{"compound": "nickel monosilicide", "system": "(001) surface slab, ca. 11 Å thick, outermost nickel exchanged for palladium", "method": "DFT (PBE)", "work function Φ [eV]": 4.7}
{"compound": "CoNiSi4", "space_group": "R-3m", "system": "(11-20) surface, 5.7 Å film", "method": "DFT (PBE)", "work function Φ [eV]": 4.9}
{"compound": "MoNi", "space_group": "P4/mmm", "system": "(101) surface, 10.7 Å film", "method": "DFT (PBEsol)", "work function Φ [eV]": 5.0}
{"compound": "PtAuSn8(100)", "space_group": "C222, No. 21", "system": "6.4 Å thick film", "method": "DFT (PBEsol)", "remark": "doubtful: the cells may differ in a second way, such as a distortion that only some of them made, so their differences needn't come from the stated change", "work function Φ [eV]": 4.0}
{"compound": "B1 silicon carbide(001)", "system": "16.2 Å thick film", "method": "DFT (PBE)", "work function Φ [eV]": 4.6, "measured": "SiC (phase not stated): work function = 3.5 eV (apparent (Richardson) work function, thermionic emission)"}
{"compound": "ruthenium diboride(100)", "space_group": "Pmmn, No. 59", "system": "5.7 Å thick film", "method": "DFT (PBE)", "work function Φ [eV]": 5.1}
{"compound": "IrCu3Al5", "space_group": "Imm2", "system": "(010) surface, 13.0 Å film", "method": "DFT (PBEsol)", "work function Φ [eV]": 4.6}
{"compound": "RuNiGe2(100)", "space_group": "Pmn21, No. 31", "system": "4.7 Å thick film", "method": "DFT (PBEsol)", "work function Φ [eV]": 4.7}
{"compound": "SnSTe", "space_group": "P3m1", "system": "sheet, 3 layers", "method": "vdW-DF-cx", "remark": "doubtful", "work function Φ [eV]": 4.9}
{"compound": "WMo2(10-10)", "space_group": "P-3m1, No. 164", "system": "3.8 Å thick film", "method": "r2SCAN meta-GGA", "work function Φ [eV]": 4.0}
{"compound": "Co2Al5(110)", "space_group": "C2/m, No. 12", "system": "10.4 Å thick film", "method": "DFT (PBE)", "work function Φ [eV]": 4.4}
{"compound": "Ag2PdSn", "space_group": "Pmmn", "system": "(100) surface, 4.7 Å film", "method": "r2SCAN meta-GGA", "work function Φ [eV]": 4.3}
{"compound": "SnHfGe2(11-20)", "space_group": "R3m, No. 160", "system": "13.0 Å thick film", "method": "DFT (PBE)", "remark": "doubtful: the cells may differ in a second way, such as a distortion that only some of them made, so their differences needn't come from the stated change", "work function Φ [eV]": 4.5}
{"compound": "LaNiSi2(001)", "space_group": "Cmcm, No. 63", "system": "8.2 Å thick film", "method": "r2SCAN+rVV10", "work function Φ [eV]": 3.9}
{"compound": "ScGe2SbS5", "space_group": "P3m1, No. 156", "system": "atomically thin sheet, 2-layer", "method": "rev-vdW-DF2", "remark": "doubtful", "work function Φ [eV]": 6.6}
{"compound": "YInN2(001)", "space_group": "I41/amd, No. 141", "system": "9.4 Å thick film", "method": "rVV10", "work function Φ [eV]": 4.2}
{"compound": "Si3CGe2(11-20)", "space_group": "P3m1, No. 156", "system": "5.4 Å thick film", "method": "DFT (PBEsol)", "work function Φ [eV]": 4.9}
{"compound": "ordered Zr0.5Ti0.5S(110)", "space_group": "P4mm, No. 99", "system": "9.8 Å thick film", "method": "DFT (PBEsol)", "work function Φ [eV]": 3.3}
{"compound": "Hf3TiN2", "space_group": "Amm2", "system": "(010) surface, 15.0 Å film", "method": "revPBE", "work function Φ [eV]": 3.0}
{"compound": "aluminum antimonide", "space_group": "R-3m, No. 166", "system": "atomically thin sheet, layer number N = 1", "method": "PBE+D3(BJ)", "work function Φ [eV]": 4.1, "measured": "AlSb (zincblende, F-43m): work function = 4.86 eV"}
{"compound": "RhNiAs", "space_group": "P4/nmm", "system": "(100) surface, 8.9 Å film", "method": "DFT-LDA", "work function Φ [eV]": 4.9}
{"compound": "black arsenic", "system": "atomically thin sheet, 2-layer", "method": "PBE+D3(BJ)", "work function Φ [eV]": 4.1, "measured": "As (R-3m): work function = 4.79 eV (photoelectric)"}
{"compound": "PtNiAl3(11-20)", "space_group": "P3m1, No. 156", "system": "6.2 Å thick film", "method": "DFT-LDA", "work function Φ [eV]": 4.8}
{"compound": "1T-TiSe2", "space_group": "P-3m1", "system": "sheet, 3 layers", "method": "optB88-vdW", "work function Φ [eV]": 5.6}
{"compound": "Ta2Nb2BC(10-10)", "space_group": "P-3m1, No. 164", "system": "8.1 Å thick film", "method": "DFT-LDA", "work function Φ [eV]": 3.7}
{"compound": "ordered CaSn0.5Ge0.5", "system": "(010) surface slab, thickness: approx. 9 Å, indexing: ordered cell, substitution: Li for outermost Ca", "method": "HSE06 hybrid DFT", "work function Φ [eV]": 3.9}
{"compound": "silver", "system": "(0001) surface slab, ca. 12 Å thick, outermost silver exchanged for gold", "method": "DFT (PBEsol)", "remark": "doubtful", "work function Φ [eV]": 5.1}
{"compound": "hafnium carbide", "system": "(001) surface slab, thickness t ≈ 12 Å", "method": "r2SCAN meta-GGA", "work function Φ [eV]": 4.1}
{"compound": "NbMoSi4(100)", "space_group": "Cmmm, No. 65", "system": "9.2 Å thick film", "method": "DFT (PBE)", "work function Φ [eV]": 4.1}
{"compound": "GeSSe", "system": "substitutional Ga on the Ge site (next to 2 S and 4 Se) in a sheet, 1 out of 16", "method": "r2SCAN+D3(BJ)-ATM", "work function Φ [eV]": 6.1}
{"compound": "LiGeSi(11-20)", "space_group": "R3m, No. 160", "system": "11.6 Å thick film", "method": "RPBE+D3", "work function Φ [eV]": 4.1}
{"compound": "eta-AuSn4(110)", "space_group": "Ccce, No. 68", "system": "5.8 Å thick film", "method": "DFT (PBEsol)", "work function Φ [eV]": 4.3}